* BiSb3S2Se2Te2 (Cm): OFR2 (remark: doubtful: it includes the strain energy of another functional's geometry) energy of mixing from Sb2SSeTe and Bi2SSeTe in the C2/m structure -1.903 meV/atom